Calculated properties

optB88-vdW predicts that ordered Ge0.3Si0.7 in No. 44 has a K_0 of 78 GPa.

MACE-MPA-0 (machine-learned potential) predicts that AuCu3 in No. 187 has a K_0 of 129 GPa. Experimentally, AuCu3 (phase not stated) has a bulk modulus of 151.8 GPa (300 K, cubic, from single-crystal elastic constants).

LDA predicts that gallium(III) antimonide-I has a K_0 of 54 GPa. As measured, it has a bulk modulus of 57.92 GPa.

LDA predicts that ordered Ga0.8Al0.2Sb in No. 44 has a K_0 of 56 GPa.

rigid-ion Morse (force field) gives ordered ZrSn0.5Ge0.5O4 in No. 71 a K_0 of 251 GPa.

PBE predicts that ordered AlSb0.75As0.25 in No. 215 has a K_0 of 53 GPa.

SevenNet-l3i5 (machine-learned potential) gives ordered Sn0.5Si0.5O2 in No. 5 a K_0 of 24 GPa.

MACE-MPA-0 (machine-learned potential) predicts that B2Nb2S7O in No. 8 has a K_0 of 69 GPa.